Calculated properties

TaW$_3$S$_8$ (space group Pmm2) was studied in optB88-vdW, where its density of states within about 0.4 eV of the Fermi level equals 0.213 states/eV per atom.

Within r²SCAN, Mo$_2$WN$_3$ (space group Cmc2$_1$) (constrained to the Mo$_2$CrN$_3$ lattice) is found to have a density of states within about 0.4 eV of the Fermi level of 0.397 states/eV per atom.

Within WC, LuLa4Sc3Si4 (space group C2/m) (-1% uniaxial strain along [001]) is found to have a density of states within about 0.4 eV of the Fermi level of 1.091 states/eV per atom.

Within optB88-vdW, Hf$_3$VCN$_3$ (space group Amm2) (non-spin-polarized) is found to have a density of states within about 0.4 eV of the Fermi level of 0.407 states/eV per atom.

CrNbN$_2$ (space group P$\bar{6}$m2) (ferromagnetic order) was studied in r2SCAN+rVV10, where its density of states within about 0.4 eV of the Fermi level equals 0.506 states/eV per atom, its spin polarisation near the Fermi level equals 74.08 % and its largest spin moment on one atom equals 1.014 μB.

Mo$_2$SbTe$_3$ (space group P3m1) was studied in vdW-DF-C09, where its density of states within about 0.4 eV of the Fermi level equals 0.756 states/eV per atom.

TiW$_3$O$_8$ (space group P2/m) was studied in PBEsol, where its density of states within about 0.4 eV of the Fermi level equals 0.430 states/eV per atom.

tungsten trisulfide (space group P6/mmm) (P = 2 GPa) was studied in r²SCAN, where its density of states within about 0.4 eV of the Fermi level equals 0.465 states/eV per atom.